Calculated properties

| Crystal | Symmetry | System | Functional | Work function [eV] |
|---|---|---|---|---|
| (010)-oriented Ca3Ni2Sn4 surface | C2/m | 9.1 Å thick film | GGA-PBEsol | 3.9 |
| La8PtAu2 | - | (110)-oriented film, thickness: approx. 10 Å, indexing: ordered cell | GGA-PBEsol | 2.8 |
| (010)-oriented Mo3CoNi2Si3 surface | Imm2 | 4.0 Å thick film | LDA | 5.0 |
| (010)-oriented Ca3Co4Ga2 surface | C2/m | 6.1 Å thick film | GGA-PBEsol | 3.4 |
| (100)-oriented LaPdSn2 surface | Cmcm | 4.5 Å thick film | GGA-PBEsol | 3.9 |
| (110)-oriented Nb2CrRuN2 surface | P4mm | 6.4 Å thick film | HSE06 | 3.7 |
| (110)-oriented Ti3NbFe2 surface | P4/mmm | 8.3 Å thick film | r²SCAN | 4.3 |
| (10-11)-oriented Ag2Cu2In surface | R-3m | 10.0 Å thick film | GGA-PBEsol | 4.1 |